DFT results

formula & space group & system & functional & bulk modulus [GPa] \\
\hline
HoAuGe & P63mc & - & DFT (PBE) & 94 \\
CdAuZr & P$\bar{6}$2m, no. 189 & - & r2SCAN meta-GGA & 123 \\
Cu$_{2}$GdKAs$_{2}$ & P$\bar{3}$m1, no. 164 & - & r2SCAN meta-GGA & 55 \\
ZnAuPdZr & F$\bar{4}$3m, no. 216 & - & DFT (PBE) & 136 \\
PdPtB & Fdd2 & - & r2SCAN meta-GGA & 231 \\
CaAuZn & Pnma & - & DFT (PBE) & 59 \\
MgBeS2 & I-42d & - & r2SCAN meta-GGA & 76 \\
Pt$_{2}$LaKS$_{6}$ & C2/m, no. 12 & - & r2SCAN meta-GGA & 25 \\
BeKP & P4/nmm, no. 129 & - & r2SCAN+rVV10 & 33 \\
TiCeGe & P4/nmm, no. 129 & - & DFT (PBE) & 66 \\
CrReRuP & I-4 & no spin & r2SCAN meta-GGA & 300 \\
Bi$_{2}$LuO$_{4}$Cl & P4/mmm, no. 123 & - & r2SCAN+rVV10 & 86 \\